Calculated properties

With r2SCAN+rVV10 with HSE06 band edges, we obtain for a Li-for-Hg substitution in monoclinic Hg₂Te₃Zn [Cc, monoclinic] (at (0, 0.08, 0) on Wyckoff site 4a, growth optimized to form this defect) a defect formation enthalpy with the Fermi energy at midgap of 0.26 eV.
Calculations on an Al-for-Si substitution in orthorhombic CdCu₂Se₄Si [Pmn2₁, orthorhombic] (at the allowed chemical potentials that minimize its formation energy) with r2SCAN with HSE06 band edges yield a defect formation enthalpy with the Fermi energy at midgap of 0.21 eV.